Ba3GeTe4 in Pmn21 / r2SCAN+rVV10 / energy separation ΔE to the next valence band 0.00 eV